1. ordered Na0.75Li0.25VO3 [C2, no. 5]: r2SCAN largest on-site spin moment 0.000 μB
2. Na8Cu3V2O10 [Cm, no. 8]: PBE+U largest on-site spin moment 1.790 μB
3. LiCr2InF8 [I422, no. 97], under biaxial strain of +2.4% in the (001) plane: PBE largest on-site spin moment 3.656 μB, E(ε) − E(0) 3.883 meV per atom, direction-averaged in-plane stress σ_ip (positive for tension) 2.572 GPa
4. ScTl3V2O8 [P-3m1, no. 164]: PBE+U largest on-site spin moment 0.000 μB
5. ZrVS4 [P-3m1], +1% biaxial strain in the (0001) plane: HSE06 largest on-site spin moment 1.101 μB
6. SbVSe4, two-dimensional (2D) nanosheet, ε_yy = +1.6%, other strain components zero, y in-plane and ⊥ shortest lattice vector: HSEsol largest on-site spin moment 1.675 μB
7. CaYCo4O7 [C2]: PBE+U largest on-site spin moment 2.770 μB
8. Na3Eu3GaAs4 [P63mc, no. 186]: PBE+U largest on-site spin moment 6.750 μB